Simulation summary

- α-cristobalite SiO2(101) with 4.9 single silanols per nm², surface O atom (bonded to H and Si, and to Hf of the adsorbate; donating an H bond to O; 0.1 Å below the adsorbate-free surface's top heavy atom) beside the adsorbed product of the step O-HfCl3* + H2O2 → O-HfCl2(OOH)* + HCl (earlier: HfCl4 binds at O-H and loses Cl as HCl), coverage 0.61 per nm²: r2SCAN on r2SCAN+rVV10 geometries (remark: the product may have lower forms) ground-state Bader charge of O -1.47 e, QTAIM charge of O in the presence of the core hole, including the hole's charge -1.04 e
- bare Ru(0001) slab, C atom (in C14H17Ru; bonded to 3 H and C) of the adsorbed product of the step Ru(EtCp)2 → C14H17Ru* + H* (Ru(EtCp)2 dissociates at a C-H bond of an ethyl's CH3), adsorption density 0.99 nm⁻²: PBEsol ΔSCF on r2SCAN+rVV10 geometries (remark: its lab check passed, but had no case like this; the product may have lower forms; the hole is probably overscreened in this small cell; a charge-transfer final state, so the main line may lie higher) C 1s binding energy (referenced to the Fermi level, calibrated to one measured line) 285.84 eV
- underdense amorphous InGaZnO4 of density 4.75 g/cm³, O vacancy (charge +1; the missing O was bonded to 3 In; nearest metals In at 2.0 Å, In at 2.2 Å, In at 2.3 Å, Ga at 3.3 Å and Ga at 3.7 Å): HSE06 on r2SCAN geometries (remark: not checked against measurements; a learned potential made the glass; this form is never the stable one in HSE06) RMS field spread σ_B of the whole In, Ga and H EPR hyperfine pattern about its center of gravity 300.6 mT, standard deviation of the full EPR spectrum due to In, Ga and H hyperfine splittings excluding the largest-contributing nucleus 57.9 mT, spin-density participation ratio normalised to a cell of about 170 atoms 0.045
- Σ5 (210)[001] symmetric tilt grain boundary in diamond-cubic Si: r²SCAN (remark: from thin grains and few k-points, so it can be tenths of an eV off) energy of the highest occupied state relative to the bulk valence-band top -0.06 eV, E_LUL − E_CBM,bulk 0.06 eV